| Compound | Space group | System | Method | Formation energy [eV/atom] | expt. |
|---|---|---|---|---|---|
| ZnCdSi2As4 | I-4, tetragonal | - | r2SCAN | -0.23 | - |
| Na2Pb3S4 (sodium lead sulfide) | R-3m, rhombohedral | - | optB86b-vdW | -0.76 | - |
| intermetallic ScMo | Pm-3m, cubic | - | r2SCAN | 0.43 | - |
| Ba7HfTa8O16N8 | Pmm2 | - | r2SCAN | -2.54 | - |
| alpha-Ta2C | P-3m1, trigonal | no spin | r2SCAN | -0.69 | Ta2C (P-3m1): formation enthalpy = -210 kJ/mol (298.15 K) |
| Gd3AlO6 (gadolinium aluminum oxide) | Cmc21, orthorhombic | - | r²SCAN+rVV10 | -3.69 | - |
| K3SeI | Pnma | - | r²SCAN+rVV10 | -1.38 | - |
| BaCa(CO3)2 | P321 | - | r²SCAN+rVV10 | -2.49 | - |